## NaLiZrSe3 (space group C2/m, no. 12), +1.6% biaxial (001) strain at constant perpendicular cell length
HSE06 results
mean distance to the nearest neighbour: 2.752 Å
shortest distance from Se to its first shell of neighbours: 2.700 Å
longest distance from Se to its first shell of neighbours: 3.008 Å

## ZrSnS3Te (space group P3m1, no. 156)
LDA results
volume: 23.4 Å³/atom